Calculated properties

When a Ga atom (bonded to 4 O; 3.95 Å from the defect) at an O vacancy holding two H (charge +2; as one H on metal and a hydroxyl; the missing O was bonded to 1 Ga and 2 Zn; nearest metals Ga at 1.8 Å, Zn at 2.5 Å, Zn at 2.8 Å, In at 3.1 Å and Ga at 3.7 Å) in InGaZnO4 in a low-density amorphous state at 4.75 g/cm³ is calculated with r2SCAN (remark: not checked against measurements; a learned potential made the glass; without the cell's charged background, about 0.2 eV higher per unit of positive charge; with the core hole its sign may differ), the initial-state Ga 1s core-level binding energy shift relative to the Ga average in the defect-free film is -0.25 eV and the Ga 1s binding energy shift without final-state effects, relative to the same atom in the absence of the defect is 0.29 eV. We ran r2SCAN on a Ga atom (bonded to 4 O; to 5 O without the defect; 2.34 Å from the defect) at an O vacancy holding two H (charge +2; as one H on metal and a hydroxyl; the missing O was bonded to 1 In and 3 Ga; nearest metals Ga at 1.9 Å, Ga at 2.2 Å, Ga at 2.3 Å, In at 2.5 Å and Ga at 3.6 Å) in amorphous In-Ga oxide (In:Ga = 1:5) (remark: not checked against measurements; a learned potential made the glass; without the cell's charged background, about 0.2 eV higher per unit of positive charge; with the core hole its sign may differ) and found that its initial-state Ga 1s core-level binding energy shift relative to the Ga average in the defect-free film is 0.71 eV and its Ga 1s binding energy shift without final-state effects, relative to the same atom in the absence of the defect is 0.58 eV. When a Ga atom (bonded to 4 O; 3.62 Å from the defect) at an O vacancy holding one H (charge -1; as H on metal; the missing O was bonded to 2 In, 1 Ga and 1 Zn; nearest metals Ga at 1.8 Å, In at 1.9 Å, Zn at 2.6 Å, In at 3.0 Å and Ga at 3.6 Å) in amorphous In-Ga-Zn oxide (In:Ga:Zn = 1:3:2) is calculated with r2SCAN (remark: not checked against measurements; a learned potential made the glass; it may ionize in a larger cell; metals trap two of the electrons, and in HSE06 such forms are almost never as stable as charge +1; without the cell's charged background, about 0.2 eV higher per unit of positive charge; with the core hole its sign may differ), the initial-state Ga 1s core-level binding energy shift relative to the Ga average in the defect-free film is 0.31 eV and the Ga 1s binding energy shift without final-state effects, relative to the same atom in the absence of the defect is -0.03 eV. When a Ga atom (bonded to 4 O; 3.99 Å from the defect) at an O vacancy (charge +2; the missing O was bonded to 1 Ga and 3 Zn; nearest metals Ga at 2.1 Å, Zn at 2.4 Å, Zn at 2.4 Å, Zn at 2.6 Å and Zn at 2.9 Å) in amorphous In-Ga-Zn-O (In:Ga:Zn = 1:3:6) is calculated with r2SCAN (remark: not checked against measurements; a learned potential made the glass; includes a lasting rearrangement of the glass; without the cell's charged background, about 0.2 eV higher per unit of positive charge; with the core hole its sign may differ), the initial-state Ga 1s core-level binding energy shift relative to the Ga average in the defect-free film is -0.26 eV and the Ga 1s binding energy shift without final-state effects, relative to the same atom in the absence of the defect is 0.04 eV. When a Ga atom (bonded to 4 O; 2.32 Å from the defect) at an O vacancy holding one H (charge +1; as H on metal; the missing O was bonded to 3 Ga; nearest metals Ga at 2.0 Å, Ga at 2.4 Å, Ga at 2.5 Å, Ga at 3.1 Å and Zn at 3.5 Å) in amorphous Ga-Zn-O with Ga:Zn = 5:1 is calculated with r2SCAN (remark: not checked against measurements; a learned potential made the glass; without the cell's charged background, about 0.2 eV higher per unit of positive charge; with the core hole its sign may differ), the initial-state Ga 1s core-level binding energy shift relative to the Ga average in the defect-free film is 0.15 eV and the Ga 1s binding energy shift without final-state effects, relative to the same atom in the absence of the defect is 0.17 eV. When a Ga atom (bonded to 4 O; 3.61 Å from the defect) at an O vacancy (charge 0; the missing O was bonded to 3 Ga; nearest metals Ga at 1.6 Å, Ga at 1.6 Å, Ga at 1.9 Å, Ga at 3.4 Å and Ga at 3.5 Å) in Ga2O3 (amorphous) is calculated with r2SCAN (remark: not checked against measurements; a learned potential made the glass; with the core hole its sign may differ), the initial-state Ga 1s core-level binding energy shift relative to the Ga average in the defect-free film is 0.37 eV and the Ga 1s binding energy shift without final-state effects, relative to the same atom in the absence of the defect is -0.07 eV. When a Ga atom (bonded to 4 O; 3.67 Å from the defect) (the higher in shift of 2 such) at an O vacancy holding one H (charge -1; as H on metal; the missing O was bonded to 2 Ga and 2 Zn; nearest metals Ga at 1.8 Å, Zn at 2.6 Å, Zn at 2.8 Å, Zn at 3.3 Å and Zn at 3.4 Å) in amorphous Ga-Zn-O with Ga:Zn = 1:2 is calculated with r2SCAN (remark: not checked against measurements; a learned potential made the glass; metals trap two of the electrons, and in HSE06 such forms are almost never as stable as charge +1; includes a lasting rearrangement of the glass; without the cell's charged background, about 0.2 eV higher per unit of positive charge; with the core hole its sign may differ), the initial-state Ga 1s core-level binding energy shift relative to the Ga average in the defect-free film is 0.51 eV and the Ga 1s binding energy shift without final-state effects, relative to the same atom in the absence of the defect is 0.18 eV. We ran r2SCAN on a Ga atom (bonded to 5 O; 2.73 Å from the defect) at interstitial H (charge +1; as a hydroxyl; nearest metals Zn at 2.5 Å, Ga at 2.5 Å, In at 2.6 Å, Ga at 2.7 Å and In at 2.8 Å) in amorphous In-Ga-Zn-O (In:Ga:Zn = 2:1:1) (remark: not checked against measurements; a learned potential made the glass; without the cell's charged background, about 0.2 eV higher per unit of positive charge; with the core hole its sign may differ) and found that its initial-state Ga 1s core-level binding energy shift relative to the Ga average in the defect-free film is 0.13 eV and its Ga 1s binding energy shift without final-state effects, relative to the same atom in the absence of the defect is -0.04 eV. When a Ga atom (bonded to 4 O; 3.39 Å from the defect) at an O vacancy holding one H (charge -1; as H on metal; the missing O was bonded to 3 Ga; nearest metals Ga at 1.4 Å, Ga at 1.6 Å, Ga at 2.2 Å, Ga at 3.4 Å and Zn at 3.4 Å) in amorphous Ga-Zn oxide (Ga:Zn = 2:1) is calculated with r2SCAN (remark: not checked against measurements; a learned potential made the glass; metals trap two of the electrons, and in HSE06 such forms are almost never as stable as charge +1; without the cell's charged background, about 0.2 eV higher per unit of positive charge; with the core hole its sign may differ), the initial-state Ga 1s core-level binding energy shift relative to the Ga average in the defect-free film is -0.14 eV and the Ga 1s binding energy shift without final-state effects, relative to the same atom in the absence of the defect is -0.03 eV. We ran r2SCAN on a Ga atom (neighbours O at 1.83, 1.85 and 1.87 Å; H at 1.61 Å; nearest metal Zn at 2.87 Å; 1.61 Å from the defect) at an O vacancy holding two H (charge 0; as two H on metals; the missing O was bonded to 2 Ga and 1 Zn; nearest metals Zn at 1.9 Å, Ga at 1.9 Å, Ga at 2.1 Å, Ga at 3.0 Å and Ga at 3.1 Å) in amorphous In-Ga-Zn-O (In:Ga:Zn = 1:1:4) (remark: not checked against measurements; a learned potential made the glass; includes a lasting rearrangement of the glass; with the core hole its sign may differ) and found that its initial-state Ga 1s core-level binding energy shift relative to the Ga average in the defect-free film is 0.27 eV and its Ga 1s binding energy shift without final-state effects, relative to the same atom in the absence of the defect is 0.43 eV. We ran r2SCAN on a Ga atom (with a share of the trapped electrons; neighbours O at 1.83, 1.87 and 1.96 Å; nearest metal Ga at 2.48 Å; 2.41 Å from the defect) at an O vacancy holding one H (charge -1; as H on metal; the missing O was bonded to 2 Ga and 1 Zn; nearest metals Ga at 1.9 Å, Zn at 1.9 Å, Ga at 2.4 Å, Zn at 3.2 Å and Ga at 3.3 Å) in amorphous Ga-Zn-O with Ga:Zn = 1:1 (remark: not checked against measurements; a learned potential made the glass; metals trap two of the electrons, and in HSE06 such forms are almost never as stable as charge +1; without the cell's charged background, about 0.2 eV higher per unit of positive charge; with the core hole its sign may differ) and found that its initial-state Ga 1s core-level binding energy shift relative to the Ga average in the defect-free film is -0.29 eV and its Ga 1s binding energy shift without final-state effects, relative to the same atom in the absence of the defect is -0.22 eV. When a Ga atom (bonded to 4 O; 3.65 Å from the defect) at an O vacancy (charge +2; the missing O was bonded to 1 In and 2 Ga; nearest metals Ga at 1.7 Å, Ga at 1.9 Å, In at 2.2 Å, In at 3.2 Å and Ga at 3.5 Å) in amorphous In-Ga-O with In:Ga = 1:2 is calculated with r2SCAN (remark: not checked against measurements; a learned potential made the glass; without the cell's charged background, about 0.2 eV higher per unit of positive charge; with the core hole its sign may differ), the initial-state Ga 1s core-level binding energy shift relative to the Ga average in the defect-free film is 0.29 eV and the Ga 1s binding energy shift without final-state effects, relative to the same atom in the absence of the defect is 0.03 eV. We ran r2SCAN on a Ga atom (neighbours O at 1.82, 1.84, 1.85 and 1.86 Å; nearest metal Zn at 2.75 Å) in amorphous In-Ga-Zn-O (In:Ga:Zn = 2:2:1) (pristine structure from quench run 6) (remark: not checked against measurements; a learned potential made the glass) and found that its initial-state Ga 1s core-level binding energy shift relative to the Ga average in the defect-free film is 0.24 eV. We ran r2SCAN on a Ga atom (bonded to 4 O; 3.32 Å from the defect) at an O vacancy holding two H (charge 0; as two H on metals; the missing O was bonded to 1 In and 2 Ga; nearest metals Ga at 1.9 Å, Ga at 2.0 Å, In at 2.2 Å, In at 3.5 Å and Ga at 3.7 Å) in amorphous In-Ga-O with In:Ga = 1:1 (remark: not checked against measurements; a learned potential made the glass; with the core hole its sign may differ) and found that its initial-state Ga 1s core-level binding energy shift relative to the Ga average in the defect-free film is 0.18 eV and its Ga 1s binding energy shift without final-state effects, relative to the same atom in the absence of the defect is 0.01 eV. We ran r2SCAN on a Ga atom (neighbours O at 1.82, 1.84, 1.85 and 1.90 Å; nearest metal Ga at 3.11 Å) in amorphous In-Ga-Zn-O (In:Ga:Zn = 2:3:1) (pristine structure from quench run 1) (remark: not checked against measurements; a learned potential made the glass) and found that its initial-state Ga 1s core-level binding energy shift relative to the Ga average in the defect-free film is -0.14 eV. We ran r2SCAN on a Ga atom (bonded to 4 O and 1 H; to 5 O without the defect; 1.91 Å from the defect) at an O vacancy holding one H (charge -1; as H on metal; the missing O was bonded to 2 In, 1 Ga and 1 Zn; nearest metals Zn at 1.9 Å, Ga at 2.0 Å, In at 2.1 Å, In at 2.4 Å and Ga at 3.4 Å) in amorphous In-Ga-Zn-O (In:Ga:Zn = 3:1:2) (remark: not checked against measurements; a learned potential made the glass; it may ionize in a larger cell; metals trap two of the electrons, and in HSE06 such forms are almost never as stable as charge +1; without the cell's charged background, about 0.2 eV higher per unit of positive charge; with the core hole its sign may differ) and found that its initial-state Ga 1s core-level binding energy shift relative to the Ga average in the defect-free film is 0.66 eV and its Ga 1s binding energy shift without final-state effects, relative to the same atom in the absence of the defect is 0.49 eV. When a Ga atom (bonded to 4 O; to 5 O without the defect; 2.93 Å from the defect) at interstitial H (charge +1; as a hydroxyl; nearest metals In at 2.5 Å, Ga at 2.7 Å, In at 2.7 Å, In at 2.9 Å and Ga at 2.9 Å) in amorphous In-Ga-Zn-O (In:Ga:Zn = 2:1:2) is calculated with r2SCAN (remark: not checked against measurements; a learned potential made the glass; without the cell's charged background, about 0.2 eV higher per unit of positive charge; with the core hole its sign may differ), the initial-state Ga 1s core-level binding energy shift relative to the Ga average in the defect-free film is 0.25 eV and the Ga 1s binding energy shift without final-state effects, relative to the same atom in the absence of the defect is -0.02 eV. When a Ga atom (with a share of the trapped electrons; neighbours O at 1.92, 1.93 and 1.94 Å; nearest metal Zn at 2.46 Å; 1.74 Å from the defect) at an O vacancy (charge 0; the missing O was bonded to 1 In, 1 Ga and 1 Zn; nearest metals Zn at 1.5 Å, Ga at 1.7 Å, In at 2.7 Å, Zn at 3.2 Å and Zn at 3.4 Å) in amorphous In-Ga-Zn-O (In:Ga:Zn = 5:1:6) is calculated with r2SCAN (remark: not checked against measurements; a learned potential made the glass; it may ionize in a larger cell; with the core hole its sign may differ), the initial-state Ga 1s core-level binding energy shift relative to the Ga average in the defect-free film is -0.15 eV and the Ga 1s binding energy shift without final-state effects, relative to the same atom in the absence of the defect is -0.03 eV. We ran r2SCAN on a Ga atom (bonded to 4 O; 3.76 Å from the defect) at an O vacancy holding two H (charge 0; as two H on metals; the missing O was bonded to 3 In; nearest metals In at 2.1 Å, In at 2.1 Å, In at 2.1 Å, Ga at 3.2 Å and Zn at 3.7 Å) in amorphous In-Ga-Zn-O (In:Ga:Zn = 1:2:1) (remark: not checked against measurements; a learned potential made the glass; with the core hole its sign may differ) and found that its initial-state Ga 1s core-level binding energy shift relative to the Ga average in the defect-free film is -0.32 eV and its Ga 1s binding energy shift without final-state effects, relative to the same atom in the absence of the defect is 0.14 eV. We ran r2SCAN on a Ga atom (bonded to 6 O; to 5 O without the defect; 3.86 Å from the defect) at interstitial H (charge -1; as H on metal; nearest metals Zn at 1.6 Å, Zn at 2.0 Å, Ga at 2.5 Å, In at 3.2 Å and In at 3.2 Å) in amorphous In-Ga-Zn-O (In:Ga:Zn = 4:2:3) (remark: not checked against measurements; a learned potential made the glass; usually not the lowest form at this charge; without the cell's charged background, about 0.2 eV higher per unit of positive charge; with the core hole its sign may differ) and found that its initial-state Ga 1s core-level binding energy shift relative to the Ga average in the defect-free film is 0.16 eV and its Ga 1s binding energy shift without final-state effects, relative to the same atom in the absence of the defect is -0.10 eV. When a Ga atom (bonded to 4 O; 3.40 Å from the defect) at interstitial H (charge -1; as H on metal; nearest metals Ga at 1.7 Å, Zn at 2.0 Å, Zn at 2.4 Å, Zn at 2.8 Å and Zn at 3.2 Å) in amorphous In-Ga-Zn-O (In:Ga:Zn = 2:1:3) is calculated with r2SCAN (remark: not checked against measurements; a learned potential made the glass; usually not the lowest form at this charge; without the cell's charged background, about 0.2 eV higher per unit of positive charge; with the core hole its sign may differ), the initial-state Ga 1s core-level binding energy shift relative to the Ga average in the defect-free film is 0.00 eV and the Ga 1s binding energy shift without final-state effects, relative to the same atom in the absence of the defect is -0.15 eV. When a Ga atom (bonded to 4 O; 2.87 Å from the defect) at an O vacancy holding one H (charge -1; as H on metal; the missing O was bonded to 1 In, 1 Ga and 2 Zn; nearest metals Zn at 1.9 Å, Zn at 1.9 Å, In at 2.5 Å, Ga at 2.9 Å and In at 3.4 Å) in amorphous In-Ga-Zn oxide (In:Ga:Zn = 1:1:2) is calculated with r2SCAN (remark: not checked against measurements; a learned potential made the glass; it may ionize in a larger cell; metals trap two of the electrons, and in HSE06 such forms are almost never as stable as charge +1; includes a lasting rearrangement of the glass; without the cell's charged background, about 0.2 eV higher per unit of positive charge; with the core hole its sign may differ), the initial-state Ga 1s core-level binding energy shift relative to the Ga average in the defect-free film is 0.11 eV and the Ga 1s binding energy shift without final-state effects, relative to the same atom in the absence of the defect is 0.53 eV. When a Ga atom (neighbours O at 1.82, 1.83 and 1.85 Å; H at 1.63 Å; nearest metal Ga at 3.23 Å; 1.63 Å from the defect) at an O vacancy holding one H (charge +1; as H on metal; the missing O was bonded to 3 In and 1 Ga; nearest metals Ga at 1.7 Å, In at 2.2 Å, In at 2.5 Å, Ga at 3.3 Å and In at 3.4 Å) in amorphous In-Ga oxide (In:Ga = 3:1) is calculated with r2SCAN (remark: not checked against measurements; a learned potential made the glass; without the cell's charged background, about 0.2 eV higher per unit of positive charge; with the core hole its sign may differ), the initial-state Ga 1s core-level binding energy shift relative to the Ga average in the defect-free film is 0.58 eV and the Ga 1s binding energy shift without final-state effects, relative to the same atom in the absence of the defect is 0.47 eV.